First-principles data

bare AlN(10-10), band of the Al-O stretch of O bonded to Al and Mo (mixed with the Mo-O stretch of O bonded to Al and Mo; motion of the slab's own bonds; one mode per cell) at the reacting site after the step MoO2Cl2 → MoO2Cl* + Cl*, cell covering 0.9 square nanometres by PBEsol (remark: the product may have lower forms) -> bond length averaged over the stretching bonds 1.769 Å
hydroxylated α-Al2O3(0001), with 15.3 bridging OH per nm², band of the symmetric C-H stretch of CH3 bonded to Si (3 modes per cell) at the reacting site after the step O-H* + SiMe3(NMe2) → O-SiMe3* + HNMe2, 1.4 nm² cell by PBEsol (remark: the product may have lower forms) -> bond length averaged over the stretching bonds 1.105 Å
clean Ru(0001), band of the antisymmetric Mo-O stretch of O bonded to Mo and Ru (one mode per cell) at the reacting site after the step MoO2Cl2 → MoO2Cl* + Cl*, cell covering 1.0 square nanometres by PBEsol (remark: the product may have lower forms) -> bond length averaged over the stretching bonds 1.782 Å
a-SiO$_{2}$ surface at a coverage of 4.1 OH/nm², band of the O-H stretch of hydrogen-bonded OH bonded to Si (the 3rd highest in wavenumber of 3 such; one mode per cell) at the reacting site after the step O-H* + SiMe2(NMe2)2 → O-SiMe(NMe2)2* + CH4, cell covering 1.5 square nanometres by r2SCAN+rVV10 (remark: one small patch, and a learned potential made the glass; the product may have lower forms) -> bond length averaged over the stretching bonds 1.009 Å, axial component of the bond's Cartesian interatomic force constant 29.7 eV/Å², HB length (H...N) 1.74 Å
otherwise bare Si(001)-2×1, band of the Si-H stretch of SiH bonded to three Si (one mode per cell) at the reacting site before the step H* + H* → H2(g) (at neighbouring atoms of two dimers in one row (Si-H and Ge-H)), cell covering 2.4 square nanometres by r2SCAN+rVV10 -> bond length averaged over the stretching bonds 1.491 Å, axial component of the bond's Cartesian interatomic force constant 16.2 eV/Å²
β-Si$_{3}$N$_{4}$(0001) with 6.0 NH$_{2}$/nm² and 6.0 NH/nm², band of the N-H stretch of hydrogen-bonded NH bonded to Hf and Si (one mode per cell) at the reacting site after the step N-H* + Hf(MeCp)2Me(OMe) → N-Hf(MeCp)2(OMe)* + CH4, cell covering 1.5 square nanometres by rev-vdW-DF2 (remark: the product may have lower forms) -> bond length averaged over the stretching bonds 1.038 Å
hydroxylated monoclinic HfO$_{2}$($\bar{1}$11) with terminal and bridging OH densities of 2.3 and 2.3 nm⁻² respectively, band of the symmetric C-H stretch of CH3 bonded to N (2 modes per cell) at the reacting site after the step O-H* + SiMe2(NMe2)2 → O-SiMe2(NMe2)* + HNMe2, cell covering 1.3 square nanometres by rev-vdW-DF2 (remark: the product may have lower forms) -> bond length averaged over the stretching bonds 1.105 Å
H-terminated Ge(100)-(2×1) (one H per dimer atom), band of the C-H stretch of CH3 bonded to N (the higher in wavenumber of 2 such; 2 modes per cell) at the reacting site after the step Ge-H* + SiMe3(NMe2) → Ge-NMe2* + SiHMe3, cell covering 1.3 square nanometres by r2SCAN+rVV10 (remark: the product may have lower forms) -> bond length averaged over the stretching bonds 1.097 Å, axial component of the bond's Cartesian interatomic force constant 28.5 eV/Å²
clean Si0.75Ge0.25(001)-2×1, band of the antisymmetric Si-Cl stretch of Cl bonded to Si (one mode per cell) at the reacting site after the step SiH2Cl2(g) → SiHCl2* + H* (at the two atoms of one dimer (bare Si and bare Si)), cell covering 2.4 square nanometres by rev-vdW-DF2 (remark: the product may have lower forms) -> bond length averaged over the stretching bonds 2.073 Å